r2SCAN+rVV10 on rev-vdW-DF2 geometries gives an ordered monolayer of the alcohol C10H5F17O (R-OH → RO* + ½ H2, R = 1H,1H,2H,2H-perfluorodecyl) on bare Ir(111) (2.24 molecules per nm², 1 per cell) (remark: this kind of calculation missed its lab check; such changes were mostly too negative) a WF shift vs. uncoated substrate of 0.14 eV.
HSE06 gives V_Si near the Si3N4/Si(001) interface (3.8 Å on the Si side of interface 1, site bonded to 4 Si atoms) (remark: one site in one model; the defect moves or rebonds away from this site; includes a wider rearrangement of the stack; the carrier is trapped on other atoms nearby; not converged with the cell's size; this method missed its lab check) a +2/0 CTL with respect to the VBM of Si of 0.11 eV, an Ec − E(+2/0), Si of 1.02 eV, a trap energy ET − EV for the +2/0 transition, with respect to the a-Si3N4 valence band of 1.65 eV and a conduction band minimum of amorphous Si3N4 minus the (+2/0) charge transition level of 2.80 eV.
r2SCAN+rVV10 on rescaled r2SCAN geometries predicts that Ar at a vacancy trap on the Mo sublattice of Mo3Al (Pm-3n) (Ar in a Mo vacancy surrounded by 6 Mo and 4 Al, vacancy creation included, Ar supplied as gas, removed Mo to pure Mo) (remark: not checked against measurements) has an energy of solution ΔE_sol (ZPE not included) of 9.31 eV and a heat of solution with the ZPE correction calculated in r2SCAN of 9.35 eV.
r2SCAN+rVV10 predicts that the reaction YCl3(NH3)* + 3 H* (on O) → Y vacancy holding 3 H + YCl3(NH3)(g) at a top Y atom (originally bonded to 5 O) on adsorbate-free Y2O3(111) (bixbyite) (A = 1.94 nm² per surface cell) (remark: not checked against measurements; a state may be metastable) has a desorption energy (E_des) of the etch product of 6.62 eV.
r2SCAN on r2SCAN+rVV10 geometries predicts that an O atom (in C4H13N2O3Si; bonded to O and C) of the adsorbed product of the step O-SiH(NMe2)2* + O3 → O-SiH(NMe2)(NMeCH2-OOOH)* (earlier: SiH(NMe2)3 binds at O-H and loses NMe2 as HNMe2) on α-cristobalite SiO2(101) surface with 4.9 single silanol groups per nm² (0.61 nm⁻² coverage) (remark: the product may have lower forms; less sure, as electrons probably drifted into a level that the hole pulls down) has a QTAIM charge of O in the presence of the core hole, including the hole's charge of -0.31 e and a Bader electrons gained by the adsorbate upon core-hole creation (overestimates the charge transfer) of 0.09.
r2SCAN gives C at a vacancy of Al near Al on Zr's site in Zr4Al3 (P6/mmm) (on one Zr 2d site) (remark: another form may be the real one) a C offset from the closest perfect-lattice Al site of 0.91 Å.
r2SCAN gives GaP (F-43m) with Si on 3.12% of the Ga sites (7.7×10²⁰ cm⁻³) (periodic array of neutral dopants, at the undoped r2SCAN lattice, no spin-orbit coupling) (remark: not checked against measurements) a shift of the valence band maximum on doping, referenced to the host atomic cores of -0.056 eV, a retained spectral weight at the valence band maximum (VBM) of 98 %, a Si share of the VB edge of 0.3 %, a doping-induced conduction band edge shift (aligned at the host cores) of -0.109 eV, a spectral weight retained by the conduction band edge of 89 % and a projection of the CBM state onto Si of 4.7 %.
r2SCAN ΔSCF on HSE06 geometries predicts that a Si atom (bonded to 1 O at 1.64 Å and 3 N at 1.75 to 1.80 Å; bonded to the added O; 1.0 Å into the amorphous Si3N4 from the interface at the N face (000-1) of GaN) at a Si dangling bond (backed by three N) with added OH (charge 0; 1.4 Å into the amorphous Si3N4 from the interface at the N face (000-1) of GaN) in a stack of Si3N4 on polar GaN surfaces (remark: atoms' shifts narrowly missed their lab check; one small model of the interface; the frozen core made Si's shifts 12% too large in test molecules) has a change in the same atom's Si 2p binding energy on introducing the defect of 0.50 eV.
r2SCAN predicts that a Zn atom (neighbours O at 1.97, 2.00 and 2.04 Å; H at 1.67 Å; nearest metal Zn at 2.79 Å; 1.67 Å from the defect) at an O vacancy holding one H (charge +1; as H on metal; the missing O was bonded to 4 Zn; nearest metals Zn at 1.9 Å, Zn at 1.9 Å, Zn at 2.4 Å, Zn at 3.1 Å and Zn at 3.2 Å) in amorphous indium zinc oxide with an atomic In:Zn ratio of 1:2 (remark: not checked against measurements; a learned potential made the glass; without the cell's charged background, about 0.2 eV higher per unit of positive charge; with the core hole its sign may differ) has an initial-state Zn 1s core-level binding energy shift relative to the Zn average in the defect-free film of 0.94 eV and an initial-state Zn 1s core-level binding energy shift relative to the same atom in the defect-free structure of 0.61 eV.
B3LYP-D4/C-PCM predicts that the first intermediate in the aqueous cleavage of the Si-O bond of SiF3-OSi(OH)3 (a cluster model of SiO2) by water (6 further explicit waters, in pure water, associative path; at this point: adduct) has a Si(central)–O(leaving) bond length of 1.633 Å.
transition-state theory on HSE06-D3(BJ)//r2SCAN+rVV10 gives the reaction SiCl2* → SiCl* + Cl* (decomposition of an adsorbed fragment; the group's Cl moves to a surface Ge atom that is two bonds from its site) bridging the two atoms of one dimer (Ge and Ge) on Ge(001) 2×1 surface without co-adsorbates (lateral cell area of 2.56 nm²) (remark: r2SCAN+rVV10 missed its lab check on barriers) a log10[k(300 °C)/s⁻¹] of 4.6, a log10[k(400 °C)/s⁻¹] of 5.8 and a log10[k(500 °C)/s⁻¹] of 6.7.
PBEsol on HSE06 geometries gives substitutional rhenium on the titanium site in tetragonal strontium titanate (charge 0, spin 3/2, about C4h symmetry, nucleus: Re with 6 O at 1.99 Å, part of the defect and with the most spin) (remark: some of the distortion may be the host's own) a spin density integrated over the atom's Voronoi cell of 1.466 electrons.
r2SCAN predicts that substitutional strontium on the zirconium site in HZO (Cmmm) has a shortest Sr–O separation, defect charge -1 of 2.30 Å and a Sr off-site displacement, q = -1 of 0.09 Å.
PBEsol on HSE06 geometries predicts that Mo on Al's site in wurtzite AlN (P63mc) (charge -1, spin 2, about C1 symmetry, nucleus: N with 3 Al at 1.82 to 1.84 Å and 1 Mo at 2.18 Å, 2.18 Å from the atom with the most spin) has a ¹⁴N isotropic hyperfine coupling constant of 1.04 MHz, a dipolar hyperfine coupling T of ¹⁴N (A∥ = A_iso + 2T) of -0.40 MHz and a spin density integrated over the atom's Voronoi cell of 0.165 electrons.
harmonic transition-state theory on optB88-vdW//rev-vdW-DF2 gives the reaction MoCp2Cl2* → MoCp2Cl* + Cl* on Mo(110) precovered with 9.1 NH per nm² (lateral cell area: 1.75 nm²) (remark: the same calculation in rev-vdW-DF2 missed its lab check on clean surfaces' barriers; the layer has a lower arrangement that the search missed; the layer rearranges into a higher form than its reference, and a lower one may exist; any barrier to entering the layer is left out; may be too fast, as any rise to the separated fragments isn't counted) a log10(reaction probability per collision from the gas) at 300 °C, site blocking by the layer ignored of 0.0.
r2SCAN on HSE06 geometries predicts that substitutional rhodium on the silicon site in beta-silicon nitride (charge -2, spin 3/2, about Cs symmetry, nucleus: Si with 4 N at 1.64 to 1.76 Å, 3.08 Å from the atom with the most spin, mean of 2 alike) has a spin density integrated over the atom's Voronoi cell of 0.015 electrons.
HSE06 predicts that substitutional nickel on the zirconium site in monoclinic zirconia (P21/c) (charge -1, spin 1/2, about C1 symmetry, nucleus: O with 3 Zr at 2.10 to 2.21 Å and 1 Ni at 2.17 Å, 2.17 Å from the atom with the most spin) has a site-projected net spin of p character (PAW sphere) of 0.046 electrons.
r2SCAN on HSE06 geometries predicts that Cl on O's site next to Mg on Ga's site in β-Ga2O3 (C2/m) (charge +1, spin 1/2, on the O site with 3 Ga at a mean 1.91 Å and the Ga site with 6 O at a mean 2.00 Å, about C1 symmetry, nucleus: O with 2 Ga at 1.82 Å and 1 Mg at 1.95 Å, 2.82 Å from the atom with the most spin) (remark: in a test radical the isotropic part was over 25% off the all-electron value) has an isotropic part of the ¹⁷O hyperfine tensor of -10.5 MHz and an axial component of the ¹⁷O hyperfine tensor, (A∥ − A_iso)/2 of -10.7 MHz.
r2SCAN on HSE06 geometries predicts that the vacancy-hafnium pair (V_Ge–Hf_Ge) in α-quartz germanium dioxide (charge -1, spin 1/2, about C1 symmetry, nucleus: Ge with 4 O at 1.70 to 1.78 Å, 4.01 Å from the atom with the most spin) has a ⁷³Ge quadrupolar coupling constant of 40.6 MHz and a spin density integrated over the atom's Voronoi cell of 0.002 electrons.
rev-vdW-DF2 gives the transition-state structure for O diffusing into CoSi2(110) (Co/Si termination) (adsorbed oxygen at 4.9 atoms per nm² (4 per cell), only the most loosely bound atom going subsurface, between its most favorable sites on the surface and at most 2.15 Å below it) a vertical position of O above the clean surface's outermost atoms of -1.14 Å, a shortest O–Si distance of 1.73 Å, a shortest O–Co distance of 1.88 Å, a nearest-neighbor O–O distance between this atom and the rest of the layer of 2.62 Å and an atoms-in-molecules (AIM) charge of oxygen of -1.58 e.
HSE06 on r2SCAN geometries gives an O atom (neighbours Zn at 1.98 Å (which has 4 O), Ga at 2.04 Å (5 O), In at 2.12 Å (5 O), In at 2.25 Å (6 O); 5.03 Å from the defect) at an O vacancy holding one H (charge 0; as H on metal; the missing O was bonded to 1 In and 2 Ga; nearest metals Ga at 1.7 Å, In at 2.2 Å, Ga at 2.4 Å, Ga at 3.4 Å and Ga at 3.8 Å) in amorphous In-Ga-Zn oxide (In:Ga:Zn = 2:3:1) (remark: not checked against measurements; a learned potential made the glass; this form is never the stable one in HSE06) a ¹⁷O isotropic hfcc of -76.0 MHz, a smallest-magnitude principal value of the ¹⁷O hyperfine tensor of -62.0 MHz, an intermediate-magnitude principal value of the ¹⁷O hyperfine tensor of -62.0 MHz and a principal ¹⁷O HFCC (largest in magnitude) of -105 MHz.
RPBE+D4 predicts that Zn substituting for Cu at the coincidence interface of Al-terminated θ-CuAl2(001) with two sheets of graphene (1 solute atom/1.08 nm², supercell matching 3:20 surface cells, rotation θ = 15°, ε(graphene) = 3.5%, -0.4%) (remark: the same calculation in r2SCAN missed its lab check; an idealized interface, with no sites tried inside the graphene; its dispersion energy is unsure; its electronic state is unsure) has a change in ideal work of separation per segregant atom, Rice-Wang thermodynamic model, segregant on the CuAl2 fracture surface (negative if embrittling) of 0.03 eV.
optB88-vdW//rev-vdW-DF2 gives adsorbed Rh(C2H4)2(acac) on rhodium (211) carrying 7.9 NH/nm² (1.78 nm² cell, acac: acetylacetonate) (remark: the same calculation in rev-vdW-DF2 missed its lab check on clean surfaces; it binds differently on the clean surface) a change in adsorption energy relative to the clean surface (positive = weaker binding) of 1.31 eV.
PBEsol gives a single-layer NbOI2 sheet with the NbOI2-type lattice (+2% along the halogen-bridged axis, metal-oxygen chain axis held at its value, relaxed from the polar configuration) (remark: not checked against measurements) a VB edge position relative to E_vac on the upper side of -5.206 eV and a conduction-band minimum (CBM) measured from the upper-surface vacuum level of -4.613 eV.